CsK2RhO2 (I4/mmm), +2% biaxial strain in the (001) plane; SCAN+rVV10; largest local magnetic moment (spin contribution): 1.384 μ_B
wolframite-type manganese molybdate, -0.75% biaxial strain in the (001) plane; PBEsol+U; largest local magnetic moment (spin contribution): 4.468 μ_B